compound  space group  case  functional  remark  result
monoclinic ZrO2  P21/c  Au on Zr's site  DD-RSH-CAM  -  zero phonon line (hole capture at charge -2) 3.73 eV; relaxation energy (hole capture at charge -2) 1.39 eV; mean phonon energy (hole capture at charge -2) 65 meV; lower bound on the Huang Rhys factor (hole capture at charge -2) 21.3; classical barrier to nonradiative capture (hole capture at charge -2) 0.98 eV; emission peak if radiative (hole capture at charge -2) 2.34 eV
corundum-type Ga2O3  -  chlorine interstitial (Cl_i)  r2SCAN with HSE06 band edges  a lower state may be missing; the guest may have taken a host atom's site  zero phonon line (hole capture at charge -1) 2.71 eV; relaxation energy (hole capture at charge -1) 1.24 eV; mean phonon energy (hole capture at charge -1) 43 meV; lower bound on the Huang Rhys factor (hole capture at charge -1) 28.8; classical barrier to nonradiative capture (hole capture at charge -1) 0.44 eV; emission width at 300 K (hole capture at charge -1) 0.66 eV
wurtzite AlN  P63mc  interstitial Mo  DD-RSH-CAM  a lower state may be missing; this method missed its lab check on levels  zero phonon line (hole capture at charge +1) 3.38 eV; relaxation energy (hole capture at charge +1) 1.02 eV; mean phonon energy (hole capture at charge +1) 68 meV; classical barrier to nonradiative capture (hole capture at charge +1) 1.37 eV; emission peak if radiative (hole capture at charge +1) 2.36 eV; emission width at 300 K (hole capture at charge +1) 0.67 eV
β-Si3N4  -  beryllium dopant on a silicon site (Be_Si)  HSE06  -  zero phonon line (electron capture at charge -1) 4.21 eV; relaxation energy (electron capture at charge -1) 0.89 eV; mean phonon energy (electron capture at charge -1) 95 meV; lower bound on the Huang Rhys factor (electron capture at charge -1) 9.4; classical barrier to nonradiative capture (electron capture at charge -1) 3.10 eV; emission peak if radiative (electron capture at charge -1) 3.32 eV
4H-SiC  -  vanadium dopant on a silicon site, site 2a, first coordination shell 4 × C, average site–C distance 1.88 Å  r2SCAN with HSE06 band edges  this method missed its lab check on levels  zero phonon line (electron capture at charge +1) 1.67 eV; relaxation energy (electron capture at charge +1) 0.35 eV; mean phonon energy (electron capture at charge +1) 93 meV; lower bound on the Huang Rhys factor (electron capture at charge +1) 3.8; classical barrier to nonradiative capture (electron capture at charge +1) 1.22 eV; emission width at 300 K (electron capture at charge +1) 0.44 eV
tellurantimony (Sb2Te3)  -  carbon dopant on an antimony site (C_Sb)  r2SCAN+rVV10 with HSE06 band edges  an unsure finite-size correction; a charge may not be stable; this method missed its lab check on levels  zero phonon line (hole capture at charge -1) 0.23 eV; relaxation energy (hole capture at charge -1) 0.06 eV; emission width at 300 K (hole capture at charge -1) 0.13 eV
2H-WS2  P63/mmc, No. 194  lanthanum dopant on a tungsten site (La_W)  DD-RSH-CAM  the carriers may be the host's own; not converged with the cell's size; this method missed its lab check on levels  zero phonon line (electron capture at charge 0) 1.26 eV; relaxation energy (electron capture at charge 0) 0.02 eV; emission peak if radiative (electron capture at charge 0) 1.24 eV; emission width at 300 K (electron capture at charge 0) 0.08 eV
ZnTe  -  ruthenium dopant on a zinc site (Ru_Zn)  DD-RSH-CAM  -  zero phonon line (electron capture at charge 0) 1.75 eV; relaxation energy (electron capture at charge 0) 0.21 eV; mean phonon energy (electron capture at charge 0) 21 meV; lower bound on the Huang Rhys factor (electron capture at charge 0) 9.7; classical barrier to nonradiative capture (electron capture at charge 0) 2.86 eV; emission peak if radiative (electron capture at charge 0) 1.54 eV
Si  -  substitutional erbium (Er_Si)  DD-RSH-CAM  not converged with the cell's size; a charge may not be stable; this method missed its lab check on levels  zero phonon line (electron capture at charge 0) 0.55 eV; relaxation energy (electron capture at charge 0) 0.26 eV; mean phonon energy (electron capture at charge 0) 24 meV; lower bound on the Huang Rhys factor (electron capture at charge 0) 10.9; classical barrier to nonradiative capture (electron capture at charge 0) 0.08 eV; emission peak if radiative (electron capture at charge 0) 0.29 eV
h-BN  P63/mmc  Er on B's site  HSE06  -  zero phonon line (electron capture at charge +1) 4.91 eV; relaxation energy (electron capture at charge +1) 0.69 eV; mean phonon energy (electron capture at charge +1) 112 meV; classical barrier to nonradiative capture (electron capture at charge +1) 6.42 eV; emission peak if radiative (electron capture at charge +1) 4.22 eV; emission width at 300 K (electron capture at charge +1) 0.66 eV
YAG (Al5Y3O12)  Ia-3d, No. 230  magnesium dopant on an aluminum site (Mg_Al), site 16a, first coordination shell 6 × O, average site–O distance 1.92 Å  r2SCAN with HSE06 band edges + a polaron self-interaction correction  a charge may not be stable; this method missed its lab check on levels  zero phonon line (electron capture at charge 0) 5.09 eV; relaxation energy (electron capture at charge 0) 1.16 eV; mean phonon energy (electron capture at charge 0) 63 meV; lower bound on the Huang Rhys factor (electron capture at charge 0) 18.4; classical barrier to nonradiative capture (electron capture at charge 0) 3.33 eV; emission width at 300 K (electron capture at charge 0) 0.69 eV
zeta-Nb2O5  -  ruthenium dopant on a niobium site (Ru_Nb)  r2SCAN with HSE06 band edges  -  zero phonon line (electron capture at charge +1) 2.54 eV; relaxation energy (electron capture at charge +1) 0.63 eV; mean phonon energy (electron capture at charge +1) 83 meV; lower bound on the Huang Rhys factor (electron capture at charge +1) 7.7; classical barrier to nonradiative capture (electron capture at charge +1) 1.44 eV; emission width at 300 K (electron capture at charge +1) 0.56 eV
zinc-blende InP  F-43m  Ti on In's site  DD-RSH-CAM  this method missed its lab check on levels  zero phonon line (electron capture at charge +1) 1.01 eV; relaxation energy (electron capture at charge +1) 0.22 eV; mean phonon energy (electron capture at charge +1) 39 meV; lower bound on the Huang Rhys factor (electron capture at charge +1) 5.7; classical barrier to nonradiative capture (electron capture at charge +1) 0.69 eV; emission peak if radiative (electron capture at charge +1) 0.79 eV
Al7ScN8  Cm, No. 8  lanthanum dopant on an aluminum site (La_Al), ordered compound, not a random alloy, Wyckoff site 2a, 4 × N at d_avg = 1.91 Å  HSE06  -  zero phonon line (electron capture at charge +1) 4.83 eV; relaxation energy (electron capture at charge +1) 0.71 eV; mean phonon energy (electron capture at charge +1) 70 meV; lower bound on the Huang Rhys factor (electron capture at charge +1) 10.1; classical barrier to nonradiative capture (electron capture at charge +1) 5.92 eV; emission peak if radiative (electron capture at charge +1) 4.11 eV
trigonal Te  P3121  interstitial N  DD-RSH-CAM  an unsure finite-size correction; a lower state may be missing; this method missed its lab check on levels  zero phonon line (electron capture at charge 0) 0.27 eV
zinc-blende GeSi  -  iron interstitial (Fe_i)  r2SCAN with HSE06 band edges  a lower state may be missing  zero phonon line (electron capture at charge +1) 0.76 eV; relaxation energy (electron capture at charge +1) 0.10 eV; mean phonon energy (electron capture at charge +1) 32 meV; lower bound on the Huang Rhys factor (electron capture at charge +1) 3.1; classical barrier to nonradiative capture (electron capture at charge +1) 1.14 eV; emission width at 300 K (electron capture at charge +1) 0.18 eV